Task: estimate the HISS result for Ti4IrPt (P4/mmm).
Answer: calculated band gap E_g 0.00 eV